DFT results

Task: estimate the r2SCAN+rVV10 result for a Cl atom (bonded to Al of the surface; one of 2 alike) of reacted WOCl4 (split into Cl2OW (on Al and O) and 2 × Cl (on Al)) on bare α-Al2O3 (0001) substrate (coverage 0.73 per nm²) (remark: other products may be lower).
Answer: bond length Cl-Al (to the surface) 2.13 Å and height above the adsorbate-free surface's top heavy atom 2.6 Å